Computed values

Calculations on the reaction Ru(Me-amd)2* + H* → Ru(Me-amd)* + HMe-amd* on Ru(10-11) (HMe-amd: N,N'-dimethylacetamidine, Me-amd: N,N'-dimethylacetamidinate) with rev-vdW-DF2 (remark: this method puts whole depositions too far uphill) yield a ΔE of reaction with adsorbates at infinite separation of 0.53 eV.
Calculations on the elementary step Mo(OH)* + * → MoO* + H* on Mo(321) with r²SCAN+rVV10//rev-vdW-DF2 (remark: this method puts whole depositions too far uphill) yield a ΔE of reaction with adsorbates at infinite separation of -1.26 eV.